SbNbSe$_{4}$ (space group No. 65) by RPBE => density of states at the Fermi level 0.321 states/eV per atom
Bi$_{2}$RuFeO$_{6}$ (space group No. 25) by rev-vdW-DF2 (remark: doubtful) => lattice constant a 3.806 Å, lattice constant b 7.581 Å, lattice constant c 4.630 Å, density 8.340 g/cm³, mean distance to the nearest neighbour 1.999 Å, shortest distance from O to its first shell of neighbours 1.842 Å
La$_{2}$FeScO$_{6}$ (space group No. 123), at p = 10 GPa by GGA-PBE (remark: doubtful) => largest spin moment on one atom 1.985 μB
Li6BiAs (space group P4/mmm) by GGA-PBE => energy of formation -0.60 eV/atom
MnPtAs (space group No. 216), NM calculation by GGA-PBEsol => volume 16.2 Å³/atom
Bi (space group No. 225) by GGA-PBEsol (remark: doubtful) => density of states within about 0.2 eV of the Fermi level 0.717 states/eV per atom
cubic GaP by DFT-LDA => static permittivity 12.5; vs measured: static permittivity = 11.1 (zincblende, 300 K)
ZrC (space group No. 225), in the TaC lattice by GGA-PBEsol => density of states within about 0.2 eV of the Fermi level 0.137 states/eV per atom, shear modulus (Hill average) 229.9 GPa, Young's modulus (Hill average) 581.7 GPa, elastic constant C11 876.0 GPa, elastic constant C12 181.6 GPa, elastic constant C44 173.4 GPa; vs measured: unstrained ZrC (B1, Fm-3m): Young's modulus = 400 GPa; unstrained ZrC (cubic, Fm-3m): shear modulus = 170 GPa (293 K, polycrystal average from single-crystal data)